DFT results

Within r2SCAN-D4//ωB97X-D3(BJ), gaseous MoFCl4 (name: tetrachlorofluoromolybdenum) (remark: not checked against measurements) is found to have a vertical ionization energy of 9.11 eV, an adiabatic ionization energy of 9.00 eV, an EA_vert of 3.31 eV, an adiabatic electron affinity E_ea of 3.72 eV and an E(neutral) − E(anion) at the anion's equilibrium geometry of 3.84 eV. wurtzite AlN with 8.33% Y on the cation sublattice ((0001) film, in-plane biaxial strain +2%, a single quasi-random Al44Y4N48 configuration) was studied in PBEsol (remark: not checked against measurements), where its c-axis longitudinal speed of sound under open-circuit conditions equals 9.44 km/s. The band of the Si-Si stretch of SiH bonded to two Cl and Si (mixed with the motion of the slab's own bonds; symmetric Si-Cl stretch of Cl bonded to Si; one mode per cell) at the reacting site after the step SiH2Cl2(g) → SiHCl2* + H* (at the two atoms of one dimer (bare Si and bare Si)) on clean Si0.25Ge0.75(001)-2×1 (simulation cell of 2.5 nm²) was studied in rev-vdW-DF2 (remark: the product may have lower forms), where its ω_harm equals 430 cm⁻¹. wurtzite AlN doped with Zr (6.25% of cation sites), charge-compensated by cation vacancies (2.08% of cation sites) ((0001) film, in-plane biaxial strain -2%, a single quasi-random Al44Zr3N48 configuration) was studied in PBEsol (remark: the same calculation in r2SCAN+rVV10 missed its lab check), where its optical dielectric constant normal to the c-axis equals 4.80 and its out-of-plane optical dielectric constant (parallel to c) equals 5.09. the gas-phase ion-pair formation e⁻ + MnCp(NH2) → Mn(NH2)⁺ + Cp⁻ + e⁻ was studied in ωB97M-V//ωB97X-D3(BJ) (remark: not checked against measurements), where its reaction threshold energy from thermochemistry at 0 K equals 8.65 eV. [AlF2(OH)(H2O)3] in aqueous solution (singlet state, octahedral geometry) was studied in B3LYP-D4/C-PCM with no outer waters, where its O–H bond length of the H with the most positive partial charge equals 0.971 Å, its vibrational zero-point energy equals 243.0 kJ mol⁻¹ and its coordination number of the Al center equals 6. a Si dangling bond (backed by three N) with added Cl near the interface of SiO2 on Si3N4 (6.8 Å into the amorphous Si3N4 from interface 1) was studied in HISS (remark: one site in one model; the site was built around H, so may be tight; a lower structure may be missing; not checked against measurements), where its passivation energy with respect to molecular Cl2 for E_F at midgap of amorphous Si3N4 (exothermic < 0) equals -0.93 eV and its defect passivation energy using HCl precursor, 1/2 H2 released, mid-gap Fermi level of amorphous Si3N4 (negative = energy released) equals 0.09 eV. Within ωB97M-V//ωB97X-D3(BJ), the gas-phase dissociation TeEtF → TeEt + F (remark: not checked against measurements) is found to have a D_0 of 3.56 eV. gaseous NbF⁻ (anion of: niobium monofluoride) was studied in ωB97M-V//ωB97X-D3(BJ) (remark: a ground state's spin is unsure), where its GS spin multiplicity equals 4. Within PBEsol, wurtzite Al0.67Sc0.33N with Ge on 12.5% of the cation sites and compensating vacancies on 4.17% of the cation sites (stress-free, one quasi-random Al24Sc16Ge6N48 cell, lowest unconstrained path found for polarization reversal in 48 formula units) (remark: not checked against measurements) is found to have an energy barrier to polarisation reversal, ΔE_b of 43.6 meV per formula unit. Within HISS, interstitial F in amorphous In-Ga oxide (In:Ga = 1:5) (at a site where it rests at charge -1 as a fluoride ion, with F bonded to Ga at 2.00 Å, In at 2.22 Å, Fermi level at the conduction band minimum, against ½F2) (remark: a learned potential made the glass; not checked against measurements; one site in one model) is found to have an energy required to form the defect in charge state -1 of -3.93 eV. A copper atom occupying a titanium lattice site (Cu_{Ti}) in tetragonal strontium titanate in #140 (charge -1, spin 1, about C1 symmetry, nucleus: Cu with 6 O at 1.97 to 2.00 Å, part of the defect and with the most spin) was studied in DD-PBE0 on HSE06 geometries (remark: not checked against measurements; some of the distortion may be the host's own), where its e²Qq/h for ⁶³Cu equals 1.43 MHz. one Hf atom on free-standing pristine monolayer 1T-ZrS2 was studied in rev-vdW-DF2 on r2SCAN+rVV10 geometries (remark: the same calculation in r2SCAN+rVV10 missed its lab check; may not be converged), where its binding energy at the most stable site, relative to the free atom (positive = bound) equals 5.61 eV and its transition-state energy for penetration relative to the free atom equals -3.60 eV. Within RPBE on r2SCAN+rVV10 geometries, a slab of Pca2_1 Hf0.5Zr0.5O2(001) in contact on both sides with the Si face of short-circuited CoSi2(001) electrodes (8 cation planes thick, ordered alloy, fluorite-type CoSi2 strained to fit the film, abrupt single-domain model, polarization counted from cubic fluorite, with 1 O removed for each outermost cation at its top interface) (remark: not checked against measurements; the electrode is strained by up to 5.1%) is found to have a difference in average electron barrier height of the two interfaces (polarization up minus down) of -0.60 eV and an energy difference between the two polarisation directions (upward minus downward) of 0.76 J/m². a freestanding (-111)-oriented monoclinic ZrO2 (P21/c) thin film with a thickness of 5 cation layers (1 × (O → 2 Cl) per face per cell, cell area 44 Å²) was studied in r2SCAN+rVV10 (remark: not checked against measurements; rough), where its triplet–singlet energy difference (positive when the singlet is lower) equals 4.2 eV. Within r2SCAN on r2SCAN+rVV10 geometries, a surface Ru atom (bonded to O and 9 Ru, and to I of the adsorbate; 1.1 Å below the adsorbate-free surface's top heavy atom; one of 3 alike) beside intact adsorbed TiI4 on Ru(0001) with a quarter monolayer of atomic oxygen adsorbed at hcp hollows in a (2×2) arrangement (adsorbed at a surface density of 0.99 × 10¹⁴ per cm²) (remark: partly dissociated, with a bond stretched by over 18%; at best metastable, as a reacted form is lower; a bond of the surface opens) is found to have a net Bader charge of the ruthenium atom in the ground state of 0.24 e, a net Bader charge of the core-ionized ruthenium atom, core-hole charge included of -0.07 e and a CLS_max − CLS_min for Ru 3d5/2 over like atoms (initial state) of 0.09 eV. A Cl atom (bonded to Al; accepting an H bond from N; one of 3 alike) of intact adsorbed AlCl3 on (3NH2 + NH3)/AlN(0001) with one adsorbate on each top-layer Al (adsorbed at a surface density of 1.00 × 10¹⁴ per cm²) was studied in r2SCAN+rVV10 (remark: the slab has an unscreened polarization field), where its bond length d(Cl-Al) equals 2.32 Å, its length of the hydrogen bond accepted from nitrogen, measured between H and the acceptor equals 2.11 Å and its Δz above the uppermost heavy atom of the adsorbate-free surface equals 2.5 Å. The bismuth–carbon complex (Bi_{Si}–C_{i}) in diamond cubic silicon in #227 (charge +1, atom: C with 3 Si at 1.74 to 1.81 Å, part of the defect) was studied in r2SCAN ΔSCF (remark: such values missed their lab check; one k-point can split like atoms by about 0.3 eV), where its C 1s core-level shift with respect to C_Si in the 0 charge state equals -2.17 eV, its initial-state contribution to the C 1s core-level shift relative to substitutional C on the Si site in charge state 0 equals -2.23 eV and its final-state contribution to the C 1s core-level shift relative to C on the Si site in charge state 0 equals 0.06 eV. Within ωB97M-V/SMD//B3LYP-D4, the aqueous reaction Si(NH2)2F-NHSiH3 + HF2⁻ (Si–N scission, SiN_x cluster model) (explicit solvation by 4 further H2O, 1 mol dm⁻³ etchant, by an associative mechanism) (remark: this method missed its lab check; probably overstates the barrier, as another protonated group would leave first; another path, with a much lower barrier, may be taken instead; ωB97M-V's Si-N barriers are far below those from measured etch rates) is found to have an activation free energy at 25 °C (largest rise from the reactants or any earlier minimum) of 46.8 kJ mol⁻¹ and a base-10 logarithm of the per-bond Eyring rate in s⁻¹ at 25 °C and an etchant concentration of 1 mol L⁻¹ of 4.6. A freestanding (10-10) thin film (t = 1.12 nm) of hexagonal molybdenum phosphide (MoP) in #187 (8 atomic planes, asymmetric terminations, P-terminated upper surface with an ordered array of 9.7 N adatoms per nm², 300 K, current parallel to [1-210]) was studied in PBEsol + non-self-consistent spin-orbit coupling on rescaled r2SCAN geometries (remark: not checked against measurements), where its ballistic conductance divided by width (G_b/W) equals 8.29 G₀/nm, its Sharvin conductance per unit cross section G_Sh/A equals 0.577 ×10¹⁵ S/m², its ballistic conductance per unit area relative to bulk equals 0.920, its conductivity relative to bulk at the same constant relaxation time equals 0.719 and its ballistic conductance relative to the clean film along the same crystal direction equals 1.03. hexagonal Zr4Al3 in #191 (orientation-averaged, single crystal, diffuse surface scattering (p = 0)) was studied in RPBE + a Boltzmann size-effect model (remark: not checked against measurements; its bulk resistivity comes from a calculation that missed its lab check), where its resistivity of a 5 nm wide square wire at 295 K equals 67.3 uOhm cm, its resistivity of a 10 nm wide square wire at 295 K equals 47.3 uOhm cm, its resistivity of a 20 nm wide square wire at 295 K equals 37.3 uOhm cm and its resistivity of a 50 nm wide square wire at 295 K equals 31.7 uOhm cm. Within rev-vdW-DF2 + harmonic transition-state theory, subsurface S migration toward the (111) surface of Rh (sulfur at 1.8 atoms per nm², moving from its lowest energy minimum at depths of 2.15 to 4.3 Å to its lowest at depths up to 2.15 Å) (remark: not checked against measurements; rough, as the saddle is mainly a motion of other atoms; the saddle leads to a state with a displaced host atom) is found to have a decadic logarithm of the 200 °C rate coefficient in s⁻¹ of 4.5, a decadic logarithm of the 300 °C rate coefficient in s⁻¹ of 6.1 and a decadic logarithm of the 400 °C rate coefficient in s⁻¹ of 7.1. Within r2SCAN+rVV10, the reaction Si-O + H2 → Si-H + H-O of one molecule with one Si-O bond in organosilicate glass (SiCOH) with two methyl groups to three Si (modelled as Si27C18O45H54) (at one 1.61 Å bond picked as typical, with the attacked Si bonded to 4 O, and the leaving O to 2 Si at an angle of 145° to the bond) (remark: this method missed its lab check on reaction energies; the glass is a bond-switching model) is found to have an overall reaction energy from the free gas molecule and guest-free glass to the product (negative if downhill) of 1.29 eV. Within a collision-limit estimate on CCSD(T)//PBE0-D3(BJ), the gas-phase reaction MgCp(OEt) → MgCp + OEt (remark: not checked against measurements) is found to have an upper-limit estimate of log10(k_∞ / s⁻¹) at T = 200 °C of -26.3, an upper-limit estimate of log10(k_∞ / s⁻¹) at T = 300 °C of -18.5 and an upper-limit estimate of log10(k_∞ / s⁻¹) at T = 400 °C of -13.0.